electron-impact cracking of FeF2(CO) gas to FeF2⁺ + CO + 2e⁻ / r2SCAN-D4//ωB97X-D3(BJ) (remark: not checked against measurements) / 0 K thermochemical limit for the reaction 11.00 eV
BO* → B* + O* on Co/Si-terminated CoSi(100) / RPBE//rev-vdW-DF2 / E_a from the adsorbed reactant 1.67 eV
C-type scandium oxide, V_O center, charge 0, atom: Sc with 5 O at 2.07 to 2.15 Å, 2.2 Å from the defect / PBEsol ΔSCF on r2SCAN geometries (remark: such values missed their lab check, which had only other elements) / ΔE_B(Sc 2p) relative to the same site in the perfect lattice -1.15 eV / Sc 2p XPS chemical shift vs. the mean of all scandium sites in the defect-free crystal -1.17 eV
the reaction SiCH3* + H* → CH4* + Si* on Ni/Si-terminated NiSi(111) / harmonic transition-state theory on r2SCAN+rVV10//rev-vdW-DF2 (remark: the same calculation in rev-vdW-DF2 missed its lab check on barriers) / log10 of the forward rate constant in site⁻¹ s⁻¹ at 200 °C and unit coverages -12.2 / log10 of the forward rate constant in site⁻¹ s⁻¹ at 300 °C and unit coverages -7.9 / log10 of the forward rate constant in site⁻¹ s⁻¹ at 400 °C and unit coverages -4.8 / log10 of the reverse rate constant in s⁻¹ at 300 °C, per site at unit coverages -2.6
the first transition state in the aqueous cleavage of the Si-N bond of Si(NHSiH3)2F-NHSiH3 (a cluster model of silicon nitride) by water (helped by H3PO4), 3 further explicit waters, etchant at 1 mol/L, associative path; at this point: Si-O forms / ωB97M-V/SMD//B3LYP-D4 (remark: the vibrations don't confirm a saddle) / Wiberg index of the scissile Si–N bond to the leaving group 0.77 / partial charge on the central Si from IAO population analysis 1.83 e / IAO partial charge of the leaving nitrogen atom -1.18 e / Si-O Wiberg bond order (forming bond) 0.08
low quartz (silica), (Mg_Si–N_O) defect complex, charge +1, spin 1, about C1 symmetry, nucleus: O with 2 Si at 1.59 to 1.63 Å, 2.79 Å from the atom with the most spin / r2SCAN on HSE06 geometries (remark: in a test radical the isotropic part was over 25% off the all-electron value) / isotropic ¹⁷O hyperfine constant A_iso -8.72 MHz / b(¹⁷O) in A∥ = a + 2b -2.29 MHz
hexagonal La2O3 (P-3m1), Si on La's site next to interstitial H, in its lowest form at each charge / hybrid DFT (HSE06) (remark: not checked against measurements) / (0/-2) charge transition level above the VBM at -1.5% hydrostatic volume change 4.807 eV / (0/-2) charge transition level above the VBM at +1.5% hydrostatic volume change 4.719 eV / Fermi level above E_V at which the stable charge state changes between 0 and -2, with -2% biaxial strain in the (001) plane 5.000 eV / Fermi level above E_V at which the stable charge state changes between 0 and -2, with +2% biaxial strain in the (001) plane 4.440 eV / defect level E(0/-2) − E_v in the most stable orientation, uniaxially stressed along [100] to -1% strain 4.752 eV / defect level E(0/-2) − E_v in the most stable orientation, uniaxially stressed along [100] to +1% strain 4.727 eV
amorphous In-Ga-Zn oxide (In:Ga:Zn = 1:3:2), Zn atom (bonded to 4 O; 3.80 Å from the defect) at interstitial H (charge -1; as a hydroxyl; nearest metals Ga at 2.4 Å, Zn at 2.5 Å, In at 3.1 Å, Ga at 3.4 Å and Zn at 3.7 Å) / HSE06 on r2SCAN geometries (remark: such values missed their lab check; a learned potential made the glass; it may ionize in a larger cell; metals trap two of the electrons, and in HSE06 such forms are almost never as stable as charge +1) / zinc-67 quadrupolar coupling C_Q -28.1 MHz
gas-phase protolysis CuCl + (CH3)2NNH2 → Cu(CH3N(CH3)NH) + HCl / collision-limit rate theory on ωB97M-V//ωB97X-D3(BJ) (remark: this method missed its lab check on rates; no saddle was found, and the real rate may be far lower; the pair may be trapped as a complex) / upper limit to log₁₀ k at 100 °C (high-pressure limit, k in cm³ molecule⁻¹ s⁻¹) -27.2 / upper limit to log₁₀ k at 200 °C (high-pressure limit, k in cm³ molecule⁻¹ s⁻¹) -23.5 / upper limit to log₁₀ k at 300 °C (high-pressure limit, k in cm³ molecule⁻¹ s⁻¹) -21.1 / upper limit to log₁₀ k at 400 °C (high-pressure limit, k in cm³ molecule⁻¹ s⁻¹) -19.4
zinc-blende boron nitride, B_N center, charge +2, atom: N with 4 B at 1.49 to 1.64 Å, 2.5 Å from the defect / r2SCAN ΔSCF (remark: such values missed their lab check; less sure, as charge may have moved towards the hole) / binding-energy shift of the N 1s photoemission peak from its position in the defect-free material 1.49 eV / final-state relaxation contribution to the N 1s BE shift from the perfect-lattice value -0.35 eV
arsenic triselenide (As2Se3) (C2/m), La_As center, on the 4i site with 3 Se neighbours at a mean 2.47 Å, with the pure elements as reservoirs / hybrid DFT (HSE06) (remark: a hybrid suits this metal reservoir poorly; not checked against measurements) / formation energy for E_F in the middle of the band gap -5.06 eV / stable charge state q at midgap E_F 0.00 e / formation energy at the VBM for charge state 0 -5.06 eV
decomposition of surface-bound CH3N to surface-bound CH2N and hydrogen adatom on W(110) / rev-vdW-DF2 (remark: not checked against measurements) / reaction energy E_rxn, non-interacting separate adsorbates -0.19 eV